{"formula": "WMo3SeTe7", "sg": "Pm, monoclinic", "xc": "vdW-DF-cx", "DOS near EF (about ±0.4 eV) [states/eV per atom]": 0.342}
{"formula": "Fe-Pt-Hg compound FePt2Hg", "sg": "P4/mmm, tetragonal", "xc": "r2SCAN meta-GGA", "DOS near EF (about ±0.4 eV) [states/eV per atom]": 0.506, "spin polarization near EF [%]": -52.65, "maximum atom-resolved spin moment [Bohr magnetons]": 3.476}
{"formula": "platinum palladium silicide (PtPdSi2)", "sg": "Pmn21, orthorhombic", "case": "Sb atom occupying a Si lattice site (SbSi) (site 2 of 2), 25% Sb doping", "xc": "WC", "DOS near EF (about ±0.4 eV) [states/eV per atom]": 0.339}
{"formula": "Sn3Ge2Si", "sg": "P3m1", "xc": "WC", "remark": "doubtful", "DOS near EF (about ±0.4 eV) [states/eV per atom]": 0.065}
{"formula": "Ca-Zn-Pd compound CaZn3Pd2", "sg": "Cmmm, orthorhombic", "xc": "DFT (PBE)", "DOS near EF (about ±0.4 eV) [states/eV per atom]": 0.399, "alloy formation enthalpy from the P6/mmm parent compounds CaPd5 and CaZn5 [meV per atom]": -258.3}
{"formula": "NbMoN2", "sg": "Pmm2", "case": "neutral Nb-on-Mo antisite, 32-atom cell", "xc": "r2SCAN meta-GGA", "DOS near EF (about ±0.4 eV) [states/eV per atom]": 0.358}
{"formula": "HfTeS2", "case": "Cl atom occupying a Te lattice site (ClTe) in a sheet, 25% Cl doping", "xc": "DFT-LDA", "DOS near EF (about ±0.4 eV) [states/eV per atom]": 0.171}
{"formula": "LaCu2In", "sg": "Fm-3m", "case": "Pd substituting for Cu, 1 in 16", "xc": "r2SCAN+SOC", "DOS near EF (about ±0.4 eV) [states/eV per atom]": 0.432}
{"formula": "thorium copper silicide (ThCu2Si2)", "sg": "I4/mmm, tetragonal", "case": "neutral antisite Cu on the Si sublattice (CuSi), 25-atom simulation cell", "xc": "AM05", "DOS near EF (about ±0.4 eV) [states/eV per atom]": 0.300}
{"formula": "TiV2W3N6", "sg": "Imm2", "xc": "DFT (PBEsol)", "DOS near EF (about ±0.4 eV) [states/eV per atom]": 0.367}
{"formula": "ZrSi2-type HfSi2", "xc": "DFT (PBE)", "DOS near EF (about ±0.4 eV) [states/eV per atom]": 0.241}
{"formula": "Ge3C", "sg": "P2/m, monoclinic", "case": "neutral vacancy on the C sublattice (VC), 32-atom simulation cell", "xc": "r2SCAN meta-GGA", "DOS near EF (about ±0.4 eV) [states/eV per atom]": 0.187}
{"formula": "Na-Ag compound NaAg2", "sg": "Fd-3m, cubic", "xc": "DFT-LDA", "DOS near EF (about ±0.4 eV) [states/eV per atom]": 0.274}
{"formula": "yttrium ruthenium boride (YRu3B2)", "sg": "P6/mmm, hexagonal", "case": "Lu atom occupying an Y lattice site (LuY), 25% Lu doping", "xc": "DFT (PBE)", "DOS near EF (about ±0.4 eV) [states/eV per atom]": 0.671}
{"formula": "Sr2Ni2SiGe", "sg": "Pmm2", "xc": "DFT (PBEsol)", "DOS near EF (about ±0.4 eV) [states/eV per atom]": 0.801}
{"formula": "ruthenium mercury carbide (Ru3HgC)", "sg": "R-3m, rhombohedral", "xc": "RPBE", "remark": "doubtful", "DOS near EF (about ±0.4 eV) [states/eV per atom]": 1.116, "spin polarization near EF [%]": -12.22}
{"formula": "ordered Ga0.5In0.5Sb", "sg": "P3m1, trigonal", "xc": "DFT-LDA", "DOS near EF (about ±0.4 eV) [states/eV per atom]": 0.061}
{"formula": "ordered Hf0.8Zr0.2C", "sg": "R-3m, rhombohedral", "case": "neutral antisite Zr on the Hf sublattice (ZrHf) (site 2 of 2), 30-atom simulation cell", "xc": "DFT (PBEsol)", "DOS near EF (about ±0.4 eV) [states/eV per atom]": 0.150}
{"formula": "tetragonal rutile VO2", "case": "Bi atom occupying a vanadium lattice site (Bi_{V}), 1-in-8 replacement", "xc": "r2SCAN meta-GGA", "DOS near EF (about ±0.4 eV) [states/eV per atom]": 0.359, "spin polarization near EF [%]": 93.46, "net spin magnetic moment per cell [Bohr magnetons]": 6.001, "maximum atom-resolved spin moment [Bohr magnetons]": 1.142}
{"formula": "FeCoMnNi", "sg": "P4mm", "xc": "r2SCAN meta-GGA", "DOS near EF (about ±0.4 eV) [states/eV per atom]": 0.493, "spin polarization near EF [%]": -43.00, "maximum atom-resolved spin moment [Bohr magnetons]": 3.646}
{"formula": "zirconium titanium nitride (ZrTi2N3)", "sg": "P-3m1, trigonal", "xc": "DFT (PBE)", "DOS near EF (about ±0.4 eV) [states/eV per atom]": 0.392}
{"formula": "ZrTaW2Si8", "sg": "C222", "xc": "DFT (PBEsol)", "DOS near EF (about ±0.4 eV) [states/eV per atom]": 0.340, "modulus of rigidity (Hill average) [GPa]": 112.8, "E_VRH [GPa]": 280.9, "highest Γ-point phonon frequency of the simulation cell [cm-1]": 440.5, "alloy formation enthalpy from the F222 parent compounds ZrWSi4 and TaWSi4 [meV per atom]": 1.529}
{"formula": "ordered Sn0.2Ge0.4Si0.4", "sg": "R3m, rhombohedral", "case": "Ga atom occupying a Ge lattice site (GaGe) (next to 4 Ge), 25% Ga doping", "xc": "r2SCAN meta-GGA", "DOS near EF (about ±0.4 eV) [states/eV per atom]": 0.189}
{"formula": "InAlAsSb", "sg": "R3m, rhombohedral", "case": "neutral vacancy on the Al sublattice (VAl), 28-atom simulation cell", "xc": "DFT (PBE)", "DOS near EF (about ±0.4 eV) [states/eV per atom]": 0.403}
{"formula": "iron cobalt boride (Fe3CoB4)", "sg": "Amm2, orthorhombic", "case": "Mn atom occupying a Fe lattice site (MnFe) (site 1 of 2), 1-in-9 replacement", "xc": "DFT (PBEsol)", "DOS near EF (about ±0.4 eV) [states/eV per atom]": 0.707, "spin polarization near EF [%]": -39.74, "net spin magnetic moment per cell [Bohr magnetons]": 9.866, "maximum atom-resolved spin moment [Bohr magnetons]": 1.781}
{"formula": "Li-Mg-Pt compound LiMg2Pt", "sg": "R-3m, rhombohedral", "case": "with +2% equibiaxial strain applied parallel to (111)", "xc": "r2SCAN+rVV10", "DOS near EF (about ±0.4 eV) [states/eV per atom]": 0.338}
{"formula": "Cu2NF", "sg": "P-4m2, tetragonal", "xc": "DFT (PBEsol)", "DOS near EF (about ±0.4 eV) [states/eV per atom]": 0.367}
{"formula": "Hf2CN", "sg": "P4/mmm", "xc": "DFT (PBE)", "DOS near EF (about ±0.4 eV) [states/eV per atom]": 0.225}
{"formula": "In2Te2S", "sg": "Cm, monoclinic", "xc": "DFT (PBE)", "DOS near EF (about ±0.4 eV) [states/eV per atom]": 0.131, "alloy formation enthalpy from the Imm2 parent compounds In2Te3 and In2S3 [meV per atom]": 26.63}
{"formula": "CSi3", "sg": "P-4m2, tetragonal", "xc": "DFT (PBE)", "DOS near EF (about ±0.4 eV) [states/eV per atom]": 0.118}
{"formula": "ordered Hf0.75Ti0.25C", "sg": "Pmmm, orthorhombic", "case": "Mo atom occupying a Ti lattice site (MoTi), 1-in-4 replacement", "xc": "SCAN", "DOS near EF (about ±0.4 eV) [states/eV per atom]": 0.198}
{"formula": "NbSSe", "sg": "Pm, monoclinic", "case": "Bi atom occupying a Nb lattice site (BiNb) (next to 2 S and 4 Se), 12.5% Bi doping", "xc": "r2SCAN meta-GGA", "DOS near EF (about ±0.4 eV) [states/eV per atom]": 0.423}